Simulation summary

* NaCl-type gallium nitride, substitutional Be on the Ga site, substituted fraction x = 1/27: TM (remark: doubtful: it includes the strain energy of another functional's geometry) substitution energy 0.58 eV
* Ge4RuP4 [P1]: DFT-PBEsol atomic volume 17.9 Å3/atom
* scandium antimonide Sc2Sb [P4/nmm], (1 0 1) slab, 11.0 Å slab: HISS+SOC workfunction 2.75 eV
* AlOCl (aluminum oxychloride), neutral Al vacancy in a sheet, pure-element reservoirs, 24-atom supercell: DFT (LDA) (remark: doubtful: it includes the strain energy of another functional's geometry) defect formation energy 10.62 eV
* barium magnesium yttrium oxide BaMgY2O5 [Immm], (1 0 0) slab, 5.6 Å slab: vdW-DF-cx VBM depth below vacuum 3.58 eV
* Rh4SiP [R-3m], substitutional C on the P site, substituted fraction x = 1/4: r2SCAN+D3(BJ)-ATM electronic density of states near the Fermi level (within about 0.4 eV) 0.481 states/eV per atom
* Y2Ni2Sn intermetallic [Immm], (0 1 0) slab, 11.1 Å slab: DFT-PBEsol surface energy γ 1.38 J/m²
* MnAl (manganese aluminum) [Pm-3m], substitutional Hf on the Mn site, substituted fraction x = 1/16: DFT-PBEsol electronic density of states near the Fermi level (within about 0.4 eV) 0.902 states/eV per atom, spin polarisation of the electronic states near the Fermi level -68.33 %, highest spin magnetic moment among all atomic sites 2.418 Bohr magnetons
* Cu3AsS4 [P-43m], substitutional P on the Cu site, substituted fraction x = 1/12: DFT-PBEsol electronic density of states near the Fermi level (within about 0.4 eV) 0.338 states/eV per atom
* Ba4Mg2RhCu [P-6m2], neutral Cu vacancy, 32-atom cell: DFT-PBEsol electronic density of states near the Fermi level (within about 0.4 eV) 0.890 states/eV per atom
* Cu2ZnSnS4 [Pmn21], In substituting for Sn, 1 in 4: DFT-PBEsol computed maximum gap around the Fermi energy 0.635 eV, computed gap between the highest occupied and lowest unoccupied levels 0.000 eV
* TaVMo6 [P4/mmm], Hf substituting for Ta, 1 in 4: r2SCAN-L electronic density of states near the Fermi level (within about 0.4 eV) 0.566 states/eV per atom
* scandium bismuth telluride Sc2BiTe [R3m], neutral C in an interstitial position, pure-element reservoirs, 28-atom supercell: DFT-PBEsol defect formation energy 1.95 eV
* ZnCd5S3Te3 [Cm], substitutional In on the Cd site (site 2 of 5), substituted fraction x = 1/15: PET-OMat-S (machine-learned potential) substitution energy 0.58 eV
* Ir3Rh2 intermetallic [I4/mmm], neutral Ir vacancy (next to 4 Ir and 8 Rh), in the rhodium-rich limit, using a cell of 25 atoms: hybrid DFT (HSE06) (remark: doubtful: it includes the strain energy of another functional's geometry) defect formation energy 1.75 eV
* Zr5VRu4 intermetallic [P4/mmm], (1 1 0) slab, 9.1 Å slab: hybrid DFT (HSE06) (remark: doubtful) workfunction 4.21 eV